DFT results

Within r2SCAN, Pt₂FeMn (space group I4̄m2) is found to have a V/N of 14.4 Å³ per atom.

Within PET-OMat-S (machine-learned potential), Sc4Al3 (space group P6/mmm) is found to have a lowest zone-centre optic mode frequency (negative when imaginary) of 117.8 cm⁻¹.

Zr4PdHg (space group P4/mmm) was studied in HSE06, where its lowest zone-centre optic mode frequency (negative when imaginary) equals 71.05 cm⁻¹.

Within r2SCAN, Y₂BaS₃ (space group P3̄m1) is found to have a phonon-induced electrical resistivity parallel to the basal plane at 300 K of 26.13 micro-ohm cm, a c-axis electron-phonon resistivity at 300 K of 32.49 micro-ohm cm, a λe-ph of 0.408 and a mean free path le of conduction electrons at 300 K of 7.025 nm.

Within r2SCAN, Ba2ZrTiN4 (space group P4mm) (+1.2% biaxial strain in the (001) plane) is found to have a V/N of 17.3 Å³ per atom.

Ga₂InBP₄ (space group R3m) (+0.5% biaxial strain parallel to (0001)) was studied in PET-OMat-S (machine-learned potential), where its lowest zone-centre optic mode frequency (negative when imaginary) equals 49.48 cm⁻¹.

Within PET-MAD-S 1.6 (machine-learned potential), AlGaAsSb (space group P3m1) is found to have a K0 of 58 GPa.

Al₆Pt₄RhRu (space group I4/mmm) was studied in PBEsol, where its computed E_gap equals 0.00 eV.

Within HSE06, AuCa₂As (space group Fm3̄m) (keeping the Ca₂AuSb lattice) is found to have a computed smallest direct gap of 0.313 eV.

WTiS₂Te₂ (space group P6̄m2) (-1% axial strain in the [112̄0] direction) was studied in HSEsol, where its computed E_gap equals 0.00 eV.

AlSrB₂O₆ (space group R3̄) was studied in r2SCAN (remark: without LO-TO splitting), where its highest-frequency Γ mode without LO–TO splitting equals 1257 cm⁻¹.

GaIn₃NP₂As (space group Pm) was studied in GFN1-xTB (tight binding), where its V/N equals 22.7 Å³ per atom.